First-principles data

formula & space group & system & functional & remark & E$_{f}$ [eV per atom] & experiment \\
\hline
beryllium cadmium selenide BeCd$_{3}$Se$_{4}$ & P$\bar{4}$3m, no. 215 & - & LAK & - & -0.8 & - \\
barium calcium cadmium arsenide BaCaCdAs$_{2}$ & Cmc2$_{1}$, no. 36 & - & DFT-PBEsol & - & -1.0 & - \\
Pb2SnS2Se & P-3m1 & - & DFT (LDA) & doubtful: it includes the strain energy of another functional's geometry & -0.5 & - \\
Ni$_{8}$SiGe$_{7}$ & R3, no. 146 & - & PET-OMat-S (machine-learned potential) & - & -0.2 & - \\
In6AlGaAs2Sb6 & Cm & - & DFT-PBEsol & - & -0.1 & - \\
Sb$_{2}$Te$_{5}$ & C2/m, no. 12 & free-standing 2D crystal, 1-layer slab & rVV10 & - & 0.2 & - \\
titanium copper silicide Ti$_{3}$Cu$_{4}$Si$_{4}$ & Immm, no. 71 & - & SOGGA11 & doubtful: it includes the strain energy of another functional's geometry & -0.3 & - \\
In3Ag5 & Amm2 & - & r²SCAN+SOC & doubtful: it includes the strain energy of another functional's geometry & 0.0 & - \\
AlAsSiS & P3m1, no. 156 & - & r²SCAN+D4+SOC & - & -0.6 & - \\
thallium copper zirconium selenide TlCuZrSe$_{3}$ & Cmcm, no. 63 & - & r²SCAN+rVV10+SOC & doubtful: it includes the strain energy of another functional's geometry & -1.0 & - \\
lithium silver oxide Li$_{3}$Ag$_{2}$O$_{4}$ & C2/m, no. 12 & - & AM05 & - & -1.1 & - \\
NaPSe$_{3}$ & P$\bar{1}$, no. 2 & - & DFT-PBEsol & - & -0.4 & - \\
Mn$_{2}$MoWPt$_{2}$Ni$_{2}$ & Fmmm, no. 69 & - & vdW-DF2 & doubtful: it includes the strain energy of another functional's geometry & 0.0 & - \\
Co-Ni-Ag compound CoNi$_{4}$Ag$_{3}$ & Cmmm, no. 65 & - & DFT (LDA) & - & 0.3 & - \\
mercury selenide HgSe & Pmn2$_{1}$, no. 31 & - & PBEsol+D3(BJ) & doubtful: it includes the strain energy of another functional's geometry & 0.0 & HgSe (F-43m): formation enthalpy = -59.5 kJ/mol (298 K) \\
magnesium nickel telluride MgNi$_{2}$Te$_{3}$ & P6$_{3}$22, no. 182 & - & DFT-PBEsol & - & -0.2 & - \\
lanthanum indium germanide La$_{6}$InGe$_{2}$ & P$\bar{6}$2m, no. 189 & - & PET-OMAD-S (machine-learned potential) & - & -0.6 & - \\
Ba-Sr compound Ba$_{3}$Sr & Cmcm, no. 63 & - & DFT-r2SCAN & - & 0.0 & - \\
LuH$_{2}$Br & R$\bar{3}$m, no. 166 & - & rev-vdW-DF2 & doubtful: it includes the strain energy of another functional's geometry & -1.2 & - \\
silver bismuth telluride Ag$_{5}$BiTe$_{6}$ & C2/m, no. 12 & - & SCAN+rVV10 & doubtful: it includes the strain energy of another functional's geometry & 0.0 & - \\
MgAg$_{2}$SiS$_{4}$ & I$\bar{4}$2m, no. 121 & - & MACE-MPA-0+D3(BJ) (machine-learned potential) & - & -0.7 & - \\
Sn$_{2}$STe & Pmc2$_{1}$, no. 26 & - & SCAN+rVV10 & - & -0.3 & - \\
Pt$_{2}$GeBi & Pbcm, no. 57 & - & PET-MAD-S 1.6 (machine-learned potential) & - & -0.4 & - \\
Pt3Sb2 & Ibam & - & DFT-HSE06 & doubtful: it includes the strain energy of another functional's geometry & -0.5 & - \\